Calculated properties

zinc-blende GaAs [F-43m], Pd on Ga's site, net spin 3 μB at charge 0 and 2 μB at charge -1 by r²SCAN (remark: the spin is unsure; such values missed their lab check) -> relaxation energy (charge 0, from the geometry of charge -1) 0.12 eV, Huang Rhys factor (charge 0, from the geometry of charge -1) 9.6, effective phonon energy (charge 0, along the 0/-1 configuration coordinate) 12 meV, relaxation energy (charge -1, from the geometry of charge 0) 0.13 eV, Huang Rhys factor (charge -1, from the geometry of charge 0) 9.7, effective phonon energy (charge -1, along the 0/-1 configuration coordinate) 12 meV